First-principles data

[hybrid DFT (HSE06)] tetragonal zircon BiVO4 (remark: doubtful: it includes the strain energy of another functional's geometry): heat of formation = -2.02 eV/atom
[DFT (r2SCAN)] rhombohedral Hf2V2W3 in R-3m, #166: room-temperature resistivity = 38.4 μΩ cm
[DFT (r2SCAN)] trigonal CaAl2C2 in P-3m1, #164, at p = 4 GPa: calculated minimum direct band gap = 2.241 eV
[DD-r2SCANH] tetragonal ordered Ga0.2Al0.8N in I4/m, #87, at p = 4 GPa: calculated VBM–CBM gap = 5.61 eV
[SevenNet-0 (machine-learned potential)] FeRu3Al4 in P4/mmm: atomic volume = 13.3 Å3/atom
[DFT-PBEsol] orthorhombic TiNi5 in Cmmm, #65: electronic density of states near the Fermi level (within about 0.2 eV) = 1.050 states/eV per atom, polycrystalline shear modulus in the Voigt-Reuss-Hill approximation = 94.64 GPa, Hill-averaged Young's modulus = 248.3 GPa, Poisson's ratio from the Hill-averaged bulk and shear moduli = 0.312, speed of sound (longitudinal, polycrystalline) = 6.341 km s⁻¹, isotropic aggregate VS = 3.315 km s⁻¹
[HSE06+D3] monoclinic ordered BeCl1.5I0.5 in Cm, #8 (remark: without LO-TO splitting): top zone-centre optical mode = 672 cm⁻¹
[DFT (r2SCAN)] CoIr3Pt8 in C2/m (remark: doubtful): isotropic aggregate VS = 2.295 km s⁻¹, elastic Debye temperature θD = 312.4 K
[DFT (LDA)] hexagonal LaZnSi in P-6m2, #187: electronic density of states near the Fermi level (within about 0.2 eV) = 0.902 states/eV per atom, Fermi velocity averaged over the Fermi surface = 2.909 10⁵ m/s
[PET-OMat-S (machine-learned potential)] Nb3MoC2N2 in Pmm2: heat of formation = -0.59 eV/atom
[hybrid DFT (HSE06)] cubic ZnIr2Ga in Fm-3m, #225, with the lattice vectors of ZnCo2Ga: softest optical mode frequency at q = 0 (negative if unstable) = 219.4 cm⁻¹
[hybrid DFT (HSE06)] ScInZr4N6 in C2/m: calculated VBM–CBM gap = 0.00 eV
[BEEF-vdW] hexagonal Cd3S2Se in P6_3mc, #186: heat of formation = -0.66 eV/atom
[DFT (r2SCAN)] trigonal Sn6STe5 in P-3m1, #164, -4.5% isotropic strain within the (10-10) plane (remark: doubtful): strain energy Es = 28.53 meV per atom
[DFT-PBEsol] orthorhombic Zr3NiO in Cmcm, #63, -1% isotropic strain within the (001) plane: electronic density of states near the Fermi level (within about 0.2 eV) = 0.649 states/eV per atom, strain energy Es = 3.132 meV per atom, avg. in-plane stress (+ = tension) = -3.280 GPa
[HSE12+SOC] orthorhombic SrMgAuSiGe in C222_1, #20: calculated VBM–CBM gap = 0.00 eV